First-principles data

optB88-vdW//rev-vdW-DF2 predicts that the surface reaction CHCHCCHCC_ads → CCHCC_ads + C2H2_ads over Ir(100) (remark: the same calculation in rev-vdW-DF2 missed its lab check) has an E_a from the adsorbed reactant of 1.31 eV.
rev-vdW-DF2 gives CH3C(CH)C(CH)CH3* → CH3C(C)C(CH)CH3* + H* on Al/Ru-terminated RuAl(110) (remark: this method missed its lab check) an E_a from the adsorbed reactant of 0.12 eV.
RPBE//rev-vdW-DF2 gives CoH(PF3)4* → Co(PF3)4* + H* over Si-terminated CoSi2(111) in the presence of 2.7 N(CH3)2 per nm² (slab area 1.49 × 10⁻¹⁴ cm² per cell) (remark: the reactant is unbound in this method, so this means little) an E_a from the adsorbed reactant of 0.47 eV.
RPBE//rev-vdW-DF2 gives CH3CH(CH3)OH(ads) → CH3CH(CH3)O(ads) + H(ads) on MeCp-covered Ru(0001) (1.9 MeCp/nm²) (slab area 1.59 × 10⁻¹⁴ cm² per cell) (remark: the reactant is unbound in this method, so this means little) an E_a from the adsorbed reactant of 0.73 eV.